Mn-doped Si (Fd-3m, 3.12 at.% substitutional Mn, 1.5×10²¹ cm⁻³), neutral dopants on a regular lattice, r2SCAN cell of the dopant-free crystal, SOC off; HSE06 on r2SCAN geometries (remark: not checked against measurements); computed band gap of the undoped host 1.142 eV